Simulation summary

## pseudomorphic Al on bare cubic TaN(100)
RPBE results
remark: the same calculation in r2SCAN+rVV10 missed its lab check on wetting; depends on the slab's thickness, as the crystal is unstable; includes a change of the substrate itself; a soft, vacancy-free slab, unlike the real crystal
energy per atom to add monolayer 1 from the unstrained bulk metal (negative if it wets): 0.06 eV
energy per atom to add monolayer 2 from the unstrained bulk metal: 0.09 eV
change in surface energy from the first monolayer, against the bulk metal: 0.09 J/m²

## gaseous TaEtCl, name: chloro(ethyl)tantalum
binary-encounter-Bethe (BEB) theory on G0W0 levels//ωB97X-D3(BJ) results
remark: not checked against measurements; a ground state's spin is unsure
peak total electron-impact ionization cross section: 16.0 Å²
electron energy at the peak of the ionization cross section: 64 eV

## α-cristobalite SiO2(101) with 4.9 single silanols per nm², band of the Hf-O stretch of O bonded to Al and Hf (mixed with the Al-O stretch of O bonded to Al and Hf; one mode per cell) at the reacting site after the step Al-O-H* + HfCl4 → Al-O-HfCl3* + HCl (earlier: AlMe3 monomer binds at O-H and loses Me as CH4, then H2O replaces the grafted group's Me with OH, releasing CH4 (twice)), 1.6 nm² cell
r2SCAN+rVV10 results
remark: the product may have lower forms
mean length of the stretching bonds: 1.869 Å
Cartesian force constant between the bond's two atoms (along the bond): 29.1 eV/Å²
share of the named motion in the band: 41 %

## vitreous GeS2, reaction S-S + NH3 → S-NH2 + H-S of one molecule with one S-S bond, at one 2.06 Å bond picked as typical, with the attacked S bonded to 2 S, and the leaving S to 1 S and 1 Ge at an angle of 96° to the bond
r2SCAN on r2SCAN+rVV10 geometries results
remark: barely checked against measurements; a learned potential made the glass; probably about 0.2 eV too low, to judge by coupled cluster on molecules
transition-state energy (relative to the free gas and the empty glass): 1.54 eV
activation barrier (from the molecule's lowest state beside the bond): 1.76 eV

## amorphous InGaZnO_x (In/Ga/Zn molar ratio 1/4/1), Ga atom (bonded to 4 O at 1.84 to 1.88 Å), defect-free, quenched sample 4
LAK on r2SCAN geometries results
remark: such values missed their lab check; a learned potential made the glass
quadrupole coupling C_Q of ⁷¹Ga: -15.7 MHz

## Ga dangling bond with two Sb and one O back-bond near the Al2O3/Ga-terminated GaSb(001) interface, 0.2 Å into the GaSb from interface 1, the upper cation-terminated (001) face of GaSb against Al2O3, total charge 0, reaction: Ga• + H2O → Ga-OH + H
r²SCAN results
remark: one path at one site in one model; the released atom ends up bonded, not free; the reactants have a lower arrangement; not checked against measurements
energy of the initial state relative to the neutral dangling bond alone and H2O in the gas: 0.08 eV

## the aqueous cleavage of the Al-P bond of AlCl2(H2O)-PH2 (a cluster model of AlP) by HBr, 3 further explicit waters, etchant at 1 mol/L, its parts already together, a path on which the metal first binds the new group
PBE0-D3(BJ)/SMD//B3LYP-D4 results
remark: this method missed its lab check; includes the metal's uptake of water; the metal may hold too few waters
Gibbs energy of the product complex relative to the separated reactants (25 °C): -68.6 kJ/mol

## anatase titanium dioxide [I41/amd], Zn-for-Ti substitution (ZnTi), net spin 1 μB at charge +1 and 0 μB at charge 0
DD-r2SCAN results
remark: the same atoms are lower as another defect; the host also self-traps holes; such values missed their lab check
vertical photoionization energy (hole release from charge +1): 2.63 eV

## amorphous indium zinc oxide with an atomic In:Zn ratio of 1:5, O atom (bonded to 4 Zn at 1.93 to 2.03 Å), defect-free, quenched sample 6
LAK on r2SCAN geometries results
remark: such values missed their lab check; a learned potential made the glass
quadrupole coupling C_Q of ¹⁷O: 3.12 MHz

## adsorbed P atom on CoSi2(110) with mixed Co–Si termination, 1.2 P atoms/nm², most stable site
rev-vdW-DF2 results
height of P above the clean surface's top atoms: 1.58 Å
distance from P to the nearest Si: 2.24 Å
distance from P to the nearest Co: 2.39 Å
Bader charge of P: -0.73 e

## amorphous indium gallium oxide with an atomic In:Ga ratio of 2:1, O atom (bonded to 3 In and 1 Ga at 1.88 to 2.55 Å), defect-free, quenched sample 7
r2SCAN with semicore states results
remark: such values missed their lab check; a learned potential made the glass
quadrupole coupling C_Q of ¹⁷O: -2.80 MHz

## the gas-phase protolysis TaHBr4 + H2 → TaH2Br3 + HBr
r2SCAN-D4//ωB97X-D3(BJ) results
remark: the same calculation in ωB97M-V missed its lab check on transition metals' reaction enthalpies
reaction enthalpy at 298 K: 138.7 kJ/mol